Relaxed structures from a DFT study of an O vacancy near the interface of HfO2/SiO2 on Si(001) (model 2)

They can include metastable forms and reference structures, such as a clean host or a free molecule. Learned potentials proposed many of the starting structures, and made any amorphous part.

A periodic cell (H8Hf66O259Si244, charge +2), relaxed in HSE06:
577
Lattice="10.8885 10.8885 0 -10.8885 10.8885 0 -0.2638 -0.329 39.0348" pbc="T T T"
O -2.947 7.944 0.211
O 2.766 7.935 0.218
O 8.001 8.006 0.212
O 2.65 13.426 0.323
O 2.739 18.961 0.302
O -8.184 13.51 0.437
Si -1.897 9.151 0.542
Si 9.057 9.207 0.583
Si -4.068 6.856 0.713
Si 3.833 9.116 0.722
Si 1.541 12.298 0.72
Si 7.376 12.53 0.679
Si -3.966 17.763 0.699
Si 1.643 17.797 0.652
Si -1.901 3.448 0.785
Si 1.675 6.815 0.771
Si -7.039 9.184 0.776
Si -9.282 12.359 0.793
Si -3.53 12.523 0.751
Si -1.903 14.313 0.796
Si 3.73 14.564 0.78
Si -7.059 14.568 0.941
Si -0.124 8.009 1.76
Si -0.103 18.928 1.788
Si 5.457 13.395 1.86
Si -0.102 2.54 2.014
Si -2.871 5.232 1.953
Si 2.655 10.685 1.995
Si -5.392 13.366 2.005
Si -0.1 13.402 2.006
Si -2.822 16.127 1.968
Si -5.524 8.019 2.115
Si 5.389 8.006 2.07
Si -8.208 10.728 2.066
Si -2.778 10.725 2.073
Si 8.103 10.764 2.067
Si 2.624 16.177 2.067
Si 2.689 5.277 2.202
Si -1.428 6.62 3.228
Si -1.397 17.526 3.243
Si 1.223 9.324 3.269
Si 4.086 12.048 3.285
Si 6.681 14.785 3.34
Si 1.23 20.234 3.296
Si 1.226 3.916 3.413
Si -4.18 9.407 3.427
Si 6.707 9.418 3.398
Si -6.793 12.047 3.388
Si -1.352 12.008 3.418
Si 9.53 12.028 3.42
Si -4.157 14.812 3.389
Si 1.225 14.819 3.364
Si 4.021 17.49 3.417
Si 4.081 6.637 3.469
Si 2.676 13.429 4.631
Si -2.769 18.88 4.648
Si -0.121 5.304 4.71
Si -2.768 7.98 4.658
Si 2.614 8.006 4.682
Si -8.212 13.433 4.693
Si -2.766 13.421 4.697
Si 8.094 13.43 4.675
Si 5.363 16.12 4.747
Si -0.106 16.186 4.706
Si 2.61 18.881 4.677
Si -5.524 10.714 4.81
Si -0.034 10.65 4.752
Si 5.346 10.733 4.756
Si -5.491 16.133 4.791
Si -0.039 21.558 4.76
Si -4.139 6.619 6.035
Si 1.275 6.638 6.05
Si 1.34 12.06 6.028
Si -1.462 3.912 6.052
Si -6.92 9.327 6.078
Si -1.432 9.316 6.076
Si 3.969 9.356 6.065
Si -9.558 12.058 6.058
Si -4.135 12.094 6.087
Si 6.739 12.09 6.063
Si -6.887 14.786 6.101
Si -1.438 14.799 6.062
Si 3.991 14.77 6.072
Si -4.116 17.528 6.058
Si 1.276 17.523 6.053
Si -1.436 20.213 6.073
Si -0.062 2.54 7.378
Si -2.807 5.268 7.418
Si 2.629 5.28 7.419
Si -5.528 7.96 7.396
Si -0.07 7.97 7.435
Si 5.358 7.98 7.391
Si -8.245 10.701 7.445
Si -2.795 10.702 7.418
Si 2.644 10.715 7.438
Si 8.081 10.707 7.408
Si -5.497 13.441 7.445
Si -0.044 13.421 7.376
Si 5.384 13.438 7.428
Si -2.791 16.157 7.426
Si 2.632 16.156 7.409
Si -0.074 18.859 7.43
Si -4.167 9.322 8.749
Si -1.419 12.077 8.745
Si 9.456 12.078 8.742
Si 1.274 3.905 8.757
Si -1.443 6.612 8.773
Si 3.998 6.635 8.777
Si 1.277 9.344 8.785
Si 6.718 9.331 8.751
Si -6.863 12.06 8.764
Si 4.027 12.066 8.762
Si -4.146 14.816 8.801
Si 1.283 14.789 8.757
Si 6.734 14.81 8.794
Si -1.435 17.503 8.78
Si 3.998 17.507 8.778
Si 1.273 20.225 8.789
Si -0.101 5.244 10.122
Si -2.808 7.969 10.122
Si -5.518 10.683 10.101
Si -0.124 10.678 10.114
Si 5.369 10.689 10.103
Si -8.224 13.439 10.087
Si 2.67 13.441 10.092
Si -2.739 13.462 10.129
Si 8.142 13.462 10.129
Si -0.094 16.13 10.122
Si -5.532 16.167 10.143
Si 5.357 16.158 10.146
Si -2.809 18.861 10.12
Si -0.131 21.567 10.111
Si 2.644 7.998 10.157
Si 2.644 18.877 10.155
Si -4.118 12.049 11.385
Si -9.624 12.065 11.363
Si 1.27 12.065 11.364
Si 6.767 12.052 11.39
Si -4.158 6.625 11.498
Si 1.233 6.615 11.459
Si -1.487 9.327 11.51
Si -6.865 9.36 11.508
Si 4.024 9.366 11.511
Si -6.873 14.777 11.484
Si 4.019 14.775 11.493
Si -4.158 17.518 11.498
Si 1.236 17.499 11.463
Si -1.489 20.217 11.511
Si -1.413 3.928 11.565
Si -1.408 14.817 11.565
Si 0.023 2.501 12.812
Si 2.604 5.262 12.787
Si -2.853 10.731 12.839
Si 8.035 10.732 12.841
Si -8.305 10.76 12.754
Si 2.585 10.763 12.759
Si -5.44 13.371 12.753
Si 0.026 13.388 12.811
Si 5.449 13.371 12.763
Si 2.606 16.149 12.792
Si -2.842 5.282 12.922
Si -0.145 7.933 12.857
Si -5.466 8.019 12.869
Si 5.423 8.023 12.87
Si -2.841 16.172 12.919
Si -0.146 18.82 12.857
Si 4.005 6.615 14.088
Si 1.259 9.352 14.086
Si -6.919 12.126 14.071
Si -1.394 12.055 14.111
Si 3.969 12.127 14.079
Si 9.493 12.055 14.114
Si 4.006 17.502 14.092
Si 1.259 20.239 14.086
Si 1.376 3.836 14.223
Si -4.159 14.689 14.226
Si 1.376 14.721 14.224
Si 6.73 14.688 14.234
Si -1.547 6.679 14.345
Si -4.224 9.467 14.311
Si 6.663 9.47 14.313
Si -1.548 17.567 14.345
Si -5.927 15.772 15.3
Si 4.962 15.772 15.308
Si -0.36 4.914 15.36
Si -8.082 8.161 15.357
Si 2.806 8.163 15.356
Si -0.238 10.524 15.435
Si -7.495 13.993 15.399
Si 3.391 13.994 15.406
Si -0.36 15.801 15.358
Si -0.238 21.411 15.436
Si -2.512 2.643 15.537
Si -6.014 10.527 15.521
Si 4.873 10.529 15.527
Si -2.513 13.533 15.529
Si -2.604 8.449 15.684
Si 8.283 8.45 15.683
O -1.468 3.842 15.895
O -7.018 9.286 15.892
O 3.871 9.285 15.896
O -1.47 14.732 15.893
O -1.357 9.455 16.007
O -1.356 20.341 16.008
O 2.074 7.464 16.631
H -10.476 11.155 16.617
H 0.41 11.157 16.617
O 2.08 18.349 16.635
O 0.412 5.342 16.706
H -5.624 16.116 16.718
H 5.264 16.119 16.726
O 0.42 16.226 16.7
O -2.844 12.763 16.929
O 8.049 12.768 16.942
O -5.826 11.276 16.967
O 5.058 11.278 16.974
O -7.089 13.59 16.968
O 3.794 13.591 16.976
O -3.316 8.303 17.176
O 7.567 8.308 17.174
Si 1.165 6.477 17.5
Si 1.172 17.357 17.5
Si -6.241 12.56 17.875
Si 4.644 12.562 17.884
O 0.002 7.364 18.188
O 0.005 18.241 18.186
Si -3.29 12.327 18.422
Si 7.597 12.33 18.432
O 2.1 5.621 18.518
O -3.314 10.689 18.507
O 7.572 10.692 18.513
O 2.104 16.497 18.516
Si -3.328 9.08 18.6
Si 7.562 9.082 18.6
O -4.811 12.932 18.586
O 6.075 12.935 18.591
O -6.993 7.379 19.038
O 3.881 7.405 19.042
O -7.312 12.358 19.106
O 3.577 12.366 19.119
O -6.791 9.923 19.363
O 4.127 9.943 19.38
O -4.596 8.535 19.487
O -2.047 8.549 19.465
O 6.3 8.528 19.491
O -2.252 12.894 19.536
O -2.04 19.442 19.453
O -2.262 2.011 19.554
Si -0.562 7.89 19.585
Si -0.561 18.776 19.578
Si 3.055 6.164 19.678
Si 3.059 17.036 19.68
Si -6.172 8.517 19.829
Si 4.724 8.526 19.837
O 4.156 5.14 20.224
Si -7.271 11.202 20.196
Si 3.625 11.212 20.211
O 4.152 16.008 20.238
O 0.539 8.777 20.294
O 0.542 19.663 20.284
O -0.925 6.587 20.546
O -0.929 17.476 20.544
O -0.432 3.771 20.58
O -0.431 14.657 20.561
O -4.132 5.77 20.742
O -4.127 16.667 20.741
Si -1.257 2.368 20.802
Si -1.251 13.253 20.786
O 2.008 6.553 20.888
O -8.672 10.766 20.936
O 2.22 10.759 20.937
O 2.007 17.436 20.881
O -0.172 1.127 20.989
O -0.162 12.015 20.982
Si -5.49 15.976 21.251
Si 5.398 15.964 21.262
O -6.693 8.337 21.376
O 4.202 8.339 21.383
O -6.3 11.562 21.419
O 4.576 11.579 21.447
Hf -2.659 6.716 21.627
O -5.323 14.429 21.65
Hf -2.656 17.604 21.635
Hf 1.963 8.495 21.673
O 5.574 14.423 21.674
Hf 1.959 19.381 21.667
Hf 0.221 5.234 21.796
O -3.91 10.496 21.831
O 6.963 10.495 21.83
Hf 0.223 16.113 21.783
Si -9.882 11.418 21.904
Si 1.012 11.418 21.903
O -2.11 2.415 22.194
O -2.111 13.297 22.173
O -1.836 8.693 22.329
O -1.844 19.586 22.311
Si -5.281 11.081 22.535
O -4.124 7.918 22.57
O 6.767 7.916 22.587
Si 5.604 11.086 22.551
O -1.747 5.441 22.742
Si -3.285 9.316 22.746
Si 7.599 9.322 22.747
O -10.205 9.997 22.674
O 0.685 10.002 22.682
O -1.737 16.319 22.736
O -5.841 5.713 22.778
O 5.047 5.717 22.77
O -9.259 12.462 22.925
O 1.643 12.459 22.92
O 0.547 18.207 22.94
O 0.553 7.323 22.956
O -0.033 3.755 23.094
O 2.026 5.003 23.126
O -0.023 14.623 23.072
O 2.032 15.879 23.11
O -8.026 8.155 23.484
O 2.866 8.162 23.489
O -4.939 12.342 23.516
O 5.962 12.342 23.534
Hf -6.014 7.741 23.581
Hf 4.875 7.746 23.591
O -5.687 9.901 23.584
O 5.202 9.9 23.596
Hf -5.524 14.473 23.579
Hf 5.368 14.474 23.606
Hf -1.804 3.34 23.907
Hf -1.796 14.218 23.886
Hf -0.466 8.818 23.981
Hf -0.487 19.701 23.962
Hf 1.588 3.179 24.116
Hf 1.597 14.062 24.113
O 7.841 9.897 24.244
O -3.717 14.864 24.237
O -3.72 3.98 24.281
O -3.068 9.878 24.251
O -7.226 13.739 24.323
O 3.67 13.723 24.339
Hf 1.954 6.538 24.449
Hf 1.95 17.414 24.428
O -1.909 7.69 24.93
O -1.924 18.576 24.915
O -0.149 2.428 25.214
O 3.796 6.596 25.183
O -4.773 7.532 25.216
O 6.121 7.555 25.24
O -0.145 13.308 25.207
O 3.784 17.469 25.179
Hf -4.264 11.354 25.289
Hf 6.653 11.364 25.298
O -2.642 12.767 25.259
O 8.256 12.773 25.282
O 0.627 16.123 25.347
O 0.632 5.249 25.376
O -0.016 10.245 25.397
O -0.032 21.122 25.375
O 0.671 7.84 25.605
O 0.657 18.709 25.581
O -5.673 15.337 25.829
O -1.809 4.503 25.925
O 5.206 15.313 25.855
O -1.813 15.383 25.887
O 2.016 3.361 26.139
Hf -0.922 6.35 26.13
O 2.025 14.252 26.137
Hf -0.933 17.226 26.1
O -5.075 12.923 26.223
Hf -1.084 0.857 26.301
Hf -3.334 8.609 26.268
Hf 7.557 8.62 26.307
Hf -1.105 11.745 26.295
O 5.822 12.911 26.253
Hf -3.729 3.655 26.41
O -5.265 10.113 26.434
O 5.66 10.105 26.441
Hf -6.974 13.736 26.409
Hf 3.91 13.707 26.437
Hf -3.732 14.555 26.358
O -2.714 10.55 26.584
O 8.196 10.554 26.598
Hf -5.731 6.352 26.732
Hf 5.183 6.385 26.735
Hf 0.213 3.728 27.032
Hf -9.78 9.368 27.038
Hf 0.218 14.616 27.015
Hf 1.14 9.419 27.086
O -7.873 8.962 27.235
O 3.052 8.928 27.255
O 3.338 11.947 27.306
O -7.534 11.996 27.322
O -1.881 7.653 27.44
O -1.848 18.553 27.418
O -4.069 5.273 27.544
O -4.041 16.193 27.49
O -1.114 2.317 27.707
O -4.546 7.82 27.706
O -1.138 13.225 27.691
O 6.362 7.849 27.768
O -0.213 5.574 27.886
O -10.763 10.942 27.861
O 0.073 10.951 27.882
O -0.211 16.456 27.85
Hf -6.44 10.249 28.149
Hf 4.49 10.246 28.138
O 3.848 6.354 28.252
O -3.59 13.779 28.276
O 7.31 13.759 28.335
O -7.022 14.547 28.297
O 3.848 14.477 28.34
O 3.83 17.201 28.252
O 0.764 8.063 28.488
O 1.116 13.644 28.535
O 0.783 18.939 28.492
O 1.13 2.769 28.551
O -4.42 10.222 29.025
O 6.495 10.224 29.056
Hf -7.94 12.937 29.198
Hf 2.91 12.852 29.212
Hf -0.951 7.185 29.274
Hf -8.161 7.848 29.324
Hf 2.739 7.89 29.301
O 2.38 10.116 29.328
Hf -0.944 18.078 29.26
O -8.423 10.092 29.409
O 4.656 11.841 29.441
Hf -0.361 12.314 29.445
Hf -0.291 1.385 29.462
Hf -3.712 4.563 29.53
O -6.261 11.838 29.468
Hf -4.269 12.249 29.5
Hf -3.701 15.479 29.461
O -6.358 8.661 29.558
O 4.526 8.707 29.612
O -2.268 11.681 29.636
Hf 6.665 12.227 29.584
Hf -4.422 8.186 29.68
O 8.689 11.696 29.706
O -2.02 16.438 29.749
O -2.026 5.549 29.792
Hf 6.483 8.254 29.783
O 5.972 6.148 29.949
Hf 4.18 4.946 29.956
O -4.94 6.124 29.974
Hf 4.132 15.772 30.004
O -2.269 19.426 30.047
O -2.321 8.526 30.06
O -5.235 14.219 30.187
O 5.672 14.183 30.269
O 2.778 6.196 30.538
O -9.288 12.225 30.539
O 1.492 12.205 30.512
O 2.755 17.048 30.57
O 2.906 3.464 30.795
O 2.884 14.25 30.827
O 10.61 10.563 30.889
O -0.345 2.937 31.025
O -0.141 6.514 31.006
O -0.442 10.564 30.956
O -0.4 13.789 31.017
O -0.14 17.379 30.972
O 1.775 8.322 31.157
Hf -2.422 10.38 31.206
O 1.827 19.203 31.17
Hf -9.129 10.281 31.295
Hf 1.642 10.29 31.262
Hf 8.603 10.358 31.285
O -3.022 14.735 31.3
O -3.019 3.885 31.394
O -3.933 12.072 31.439
O 7.029 12.073 31.524
Hf -1.188 15.667 31.543
Hf -1.191 4.802 31.586
O -4.234 9.123 31.583
O 6.839 9.188 31.679
Hf 1.426 2.856 31.998
Hf 1.367 13.686 32.033
O 3.395 10.457 32.116
O -5.846 15.745 32.111
O 4.933 15.727 32.122
Hf 1.602 6.574 32.206
Hf -4.71 13.895 32.229
O -7.374 10.292 32.328
Hf 6.15 13.837 32.313
Hf 1.512 17.471 32.267
O 0.779 4.679 32.522
O 0.746 15.523 32.477
O -5.962 7.559 32.67
O 5.359 7.502 32.773
O -6.259 12.686 32.755
O 1.162 11.71 32.945
O 4.698 12.599 32.903
Si -4.929 8.712 32.963
O -9.532 11.842 32.995
Si -6.306 6.015 33.197
Si 4.768 6.044 33.21
Si 6.227 8.812 33.153
O -1.905 16.325 33.244
O -1.863 5.582 33.284
O 8.904 10.414 33.258
O -2.5 10.596 33.284
Si 4.229 11.12 33.315
Si -6.611 11.256 33.335
O 3.186 6.178 33.362
O 3.022 16.938 33.465
O 0.588 18.56 33.619
O 5.383 10.061 33.742
O 0.814 7.488 33.839
O -5.241 10.27 33.752
O -3.799 8.465 34.115
O -4.282 14.193 34.133
O 7.445 8.51 34.186
O 6.601 14.358 34.159
Si -3.492 10.049 34.388
O 1.592 13.56 34.438
O 1.657 2.867 34.491
O -5.323 5.88 34.456
Si 1.702 11.875 34.466
Si -9.049 12.062 34.524
O 5.558 5.689 34.563
Si 8.591 9.605 34.629
O 3.195 11.316 34.594
O -7.534 11.521 34.677
Si -1.645 16.092 34.809
Si -1.716 5.359 34.854
O -0.7 14.763 34.947
O -0.745 4.029 35.012
Si 0.045 18.585 35.121
Si -4.527 4.672 35.181
Si -4.456 15.377 35.197
Si 0.615 6.925 35.278
O -0.931 19.871 35.259
O -0.877 17.314 35.495
Si 0.728 3.745 35.55
O -0.907 6.578 35.602
O 0.77 11.286 35.638
Si 0.755 14.484 35.561
O -3.073 5.2 35.676
O -9.985 11.505 35.691
O -2.998 15.884 35.651
O 1.39 5.281 35.757
O -3.374 10.436 35.914
O 7.949 10.461 35.858
O 1.586 15.798 35.861
O 1.324 18.45 36.14
O 1.535 7.538 36.455
O -5.278 14.989 36.536
O 5.462 15.222 36.466
Si 1.899 17.08 36.811
O 0.691 2.88 36.901
O -1.46 11.852 36.934
O 0.583 13.546 36.863
Si 0.279 1.287 37.042
O 3.679 5.932 37.025
Si 0.143 11.991 36.971
O 3.517 17.085 36.993
O -1.31 1.143 37.091
Si 2.118 6.16 37.111
Si -2.675 10.868 37.333
Si 8.409 10.92 37.333
Si 4.893 5.011 37.645
Si 4.658 16.075 37.574
O -2.028 9.605 38.123
O 7.181 11.613 38.147
O 9.045 9.7 38.215
O -3.809 11.621 38.207
O 1.106 16.816 38.208
O 0.718 11.358 38.331
O -9.977 11.49 38.339
H -1.785 3.507 38.435
O 1.241 5.666 38.355
O -5.155 6.027 38.434
O 5.936 5.982 38.378
H -1.818 14.323 38.425
O 3.934 14.948 38.445
H 4.172 9.357 38.524
H -6.674 9.442 38.597
O -6.71 14.881 38.627
